Simulation summary

crystal  space group  functional  remark  result
CoNi3Ge4  #6  r²SCAN  -  ε_2^inter(3 eV) 16; ε_2^inter(5 eV) 14
C13H15N3O2S  #2  r2SCAN+rVV10  -  principal component of the electric field gradient at the sulfur site 5.43 ×10²¹ V/m²; EFG asymmetry parameter η at the S site 0.26; absolute value of the nuclear quadrupole coupling constant of sulfur 9.12 MHz; highest S NQR frequency 4.61 MHz
Sc4GeTeSe2  #10  r²SCAN  -  C44 60.8 GPa; C55 58.9 GPa; C66 51.2 GPa; C15 -14.2 GPa; C25 15.9 GPa; C35 3.2 GPa
CuAl2-type FeSn2  -  r²SCAN  -  Fe 3d PDOS at E_F (states/eV/Fe atom) 0.25; Sn 5s PDOS at E_F (states/eV/Sn atom) 0.039; Sn 5p PDOS at E_F (states/eV/Sn atom) 0.10
Hf2Pd3Au  #99  r²SCAN  -  unscreened free-electron (Drude) plasma energy 4.17 eV; minimum unscreened plasma energy over polarizations 3.53 eV; energy of the lowest plasmon mode 11.36 eV; α_s (opaque sample) 53 %; luminous transmittance of a 10 nm thick film 42 %; bandwidth of hyperbolic dispersion 0.00 eV
Zr5TiN6  #12  r²SCAN  -  unscreened free-electron (Drude) plasma energy 7.66 eV; minimum unscreened plasma energy over polarizations 7.58 eV; energy of the lowest plasmon mode 3.21 eV; optical transparency window width ΔE above the plasmon 0.00 eV; −Re(ε)/Im(ε) at a wavelength of 633 nm 4.7; α_s (opaque sample) 15 %
ScAg2Au8  C2/m  r²SCAN  -  avg. Bader vol. (Sc) 10.0 Å3; avg. Bader vol. (Ag) 15.7 Å3; avg. Bader vol. (Au) 19.1 Å3
ScHfPt6  P4/mmm  r²SCAN  metallic, and in good metals electrons carry most of the heat  bulk modulus divided by modulus of rigidity 2.21; longitudinal wave velocity 4.54 km/s; shear sound velocity 2.41 km/s; v_m 2.70 km/s; T_D 319 K; κ_min 0.82 W/mK
Mn2PdAu  #47  r²SCAN  -  average volume per atom 15.7 Å³/atom
La2MgAl2  #65  r²SCAN  -  lightness (L*) 80; a* (CIELAB colour) -1; yellowness (b*) 2; CIELAB chroma C* 2
CaSb2F12  #5  r2SCAN+rVV10  -  hole eff. mass (b direction) 7.0 m₀; hole effective mass along the a axis 21 m₀
Ag5Al  #189  r²SCAN  -  average imaginary part of the interband relative permittivity (800–2500 nm) 35
Nb2MoTe2Se4  #160  r2SCAN+rVV10  -  C11 142 GPa; C12 44.1 GPa; C13 11.3 GPa; C33 44.0 GPa; C44 11.6 GPa; C14 1.5 GPa
Sc6BiAs2Se3  #12  r²SCAN  -  Sc–As nearest-neighbor distance 2.68 angstrom; Sc–Se nearest-neighbor distance 2.69 angstrom; Sc–Bi nearest-neighbor distance 2.89 angstrom
CaTiIrO6  #163  r²SCAN  -  magnitude of the Ir spin magnetic moment with spin-orbit coupling 1.06 μB; magnitude of the O spin magnetic moment with spin-orbit coupling 0.16 μB
C46H26Cl6  P-1  r2SCAN+rVV10  -  CBM effective mass 0.25 m₀